Computed values

## tetragonal (P42/nmc) ZrO2 with Al on 6.25% of the cation sites, compensating vacancies on 1.56% of the O sites and uncompensated vacancies on 3.12% of the O sites, stress-free, one quasi-random Zr30Al2O61 cell
r²SCAN+rVV10 results
CN_eff(Al): 4.0
mean bond length around Al: 1.827 angstrom
CN_eff(Zr): 6.4
mean bond length around Zr: 2.148 angstrom
CN_eff(O): 3.2
mean bond length around O: 2.118 angstrom

## B3-type AlN with cation-site occupancies of 4.17% Ca and 2.08% V, σ = 0, single SQS configuration, Al₄₅Ca₂VN₄₈
r²SCAN+rVV10 results
CN_eff(Al): 4.0
mean bond length around Al: 1.894 angstrom
CN_eff(V): 4.0
mean bond length around V: 1.823 angstrom
CN_eff(Ca): 4.0
mean bond length around Ca: 2.206 angstrom

## wurtzite-structure AlN containing 8.33 at.% magnesium and 8.33 at.% titanium relative to total cations, σ = 0, single SQS configuration, Al₄₀Mg₄Ti₄N₄₈
r²SCAN+rVV10 results
CN_eff(Al): 4.0
mean bond length around Al: 1.891 angstrom
CN_eff(Mg): 4.0
mean bond length around Mg: 2.043 angstrom
CN_eff(Ti): 3.9
mean bond length around Ti: 1.923 angstrom

## tetragonal P42/nmc Hf₀.₅Zr₀.₅O₂ co-doped with Al on 3.12% of cation sites and F on 1.56% of anion sites, σ = 0, single SQS configuration, Zr₁₆Hf₁₅AlO₆₃F
r²SCAN+rVV10 results
CN_eff(Al): 4.6
mean bond length around Al: 1.845 angstrom
CN_eff(Hf): 6.5
mean bond length around Hf: 2.131 angstrom
CN_eff(Zr): 6.6
mean bond length around Zr: 2.151 angstrom

## non-polar orthorhombic (Pbcn) HfO2 with Al on 6.25% of the cation sites and compensating vacancies on 1.56% of the O sites, with the dopants filling adjacent cation planes in turn, normal to the polar phase's c axis, σ = 0, Hf₃₀Al₂O₆₃ supercell
r²SCAN+rVV10 results
CN_eff(Al): 4.8
mean bond length around Al: 1.876 angstrom
CN_eff(Hf): 5.8
mean bond length around Hf: 2.078 angstrom
CN_eff(O): 2.9
mean bond length around O: 2.063 angstrom

## wurtzite-structure AlN containing 4.17 at.% boron and 4.17 at.% yttrium relative to total cations, σ = 0, single SQS configuration, Al₄₄B₂Y₂N₄₈
r²SCAN+rVV10 results
CN_eff(Al): 4.0
mean bond length around Al: 1.891 angstrom
CN_eff(B): 3.9
mean bond length around B: 1.668 angstrom
CN_eff(Y): 4.0
mean bond length around Y: 2.170 angstrom

## polar orthorhombic (Pca21) ZrO2 with Al on 3.12% of the cation sites, Sc on 3.12% of the cation sites and compensating vacancies on 1.56% of the O sites, stress-free, one quasi-random Zr30AlScO63 cell
r²SCAN+rVV10 results
CN_eff(Al): 4.2
mean bond length around Al: 1.864 angstrom
CN_eff(Zr): 6.6
mean bond length around Zr: 2.141 angstrom
CN_eff(Sc): 6.5
mean bond length around Sc: 2.141 angstrom

## rs-AlN with 8.33 cation% Lu, σ = 0, single SQS configuration, Al₄₄Lu₄N₄₈
r²SCAN+rVV10 results
CN_eff(Al): 5.9
mean bond length around Al: 2.037 angstrom
CN_eff(Lu): 6.0
mean bond length around Lu: 2.195 angstrom
CN_eff(N): 5.8
mean bond length around N: 2.046 angstrom